DFT results

- reaction Ru(cod)(CO)3(g) + 2 HCHO(g) → Ru(s) + 4 C2H2(g) + 5 CO(g) + 4 H2(g), cod: 1,5-cyclooctadiene: r²SCAN+rVV10//rev-vdW-DF2 (remark: this method missed its lab check, putting depositions too far uphill) electronic reaction energy 14.12 eV, reaction free energy with each gas at 1 bar (200 °C) 5.65 eV, reaction free energy with each gas at 1 bar (300 °C) 4.17 eV, reaction free energy with each gas at 1 bar (400 °C) 2.67 eV